First-principles data

Q: What does HSE06 (relaxed in HSE06) give for a single F-for-O substitution in amorphous-phase InGaZnO₄ (fourfold O site in the pristine host with Ga at 2.02 Å and In at 2.11, 2.16 and 2.29 Å, EF = EC, ½F₂ and ½O₂ as references) (remark: a learned potential made the glass; not checked against measurements; one site in one model)?
A: The ΔEf (charge +1) is -0.97 eV and the ΔEf (charge -1) is 1.83 eV.

Q: What does RPBE//rev-vdW-DF2 give for Al/Rh-terminated RhAl(110) with adsorbed Rh(C₂H₄)₂ (remark: the same calculation in rev-vdW-DF2 missed its lab check)?
A: The reaction energy of formation from solid rhodium, gaseous CH₄ and gaseous H₂ is 4.32 eV.

Q: What does HISS give for Cl_i defect in amorphous In-Zn oxide, cation ratio In:Zn = 1:2 (mean across sites, EF at CBM, reservoir ½Cl₂) (remark: a learned potential made the glass; not checked against measurements)?
A: The ΔEf (charge -1) is -1.19 eV.

Task: estimate the optB88-vdW//rev-vdW-DF2 result for incoming H atom adsorbed on Ru(0001) with 3.9 O per nm² already on the surface (supercell area of 1.02 nm²) (remark: the same calculation in rev-vdW-DF2 missed its lab check on clean surfaces).
Answer: formation energy E_f with respect to gaseous H₂ -0.28 eV and adsorption energy relative to that on the clean surface (positive = destabilized) 0.27 eV

Q: What does rev-vdW-DF2 give for cyclo[CCHCHCHCH] adsorbed on Al/Sc-terminated Al3Sc(111) precovered with 10.3 N per nm² (1.16 nm² cell) (remark: this method missed its lab check on clean surfaces; the surface itself rearranges; may include a further rebuilding of the surface)?
A: The formation energy referenced to gas-phase CH₄ and H₂ is 4.10 eV and the adsorption energy relative to that on the clean surface (positive = destabilized) is -0.79 eV.

Q: What does rev-vdW-DF2 give for AlH3Cl adsorbed on Al-terminated Al3Ti(110) (remark: this method missed its lab check; some starts fell apart, so it may be short-lived)?
A: The reaction energy of formation from solid aluminum, gaseous HCl and gaseous H₂ is -2.13 eV.

Q: What does r2SCAN+rVV10//rev-vdW-DF2 give for CH3CCHCCH2 adsorbed on Co/Si-terminated CoSi(100) (remark: the same calculation in rev-vdW-DF2 missed its lab check; the slab's lower magnetic state isn't used)?
A: The formation energy referenced to gas-phase CH₄ and H₂ is 4.83 eV.

Q: What does rev-vdW-DF2 give for iPr-amd adsorbed on Ni/Si-terminated NiSi(010) (axes b < a < c) (iPr-amd: N,N'-diisopropylacetamidinate) (remark: this method missed its lab check)?
A: The ΔE_form with CH₄, NH₃ and H₂ gases as the energy reference is 4.45 eV.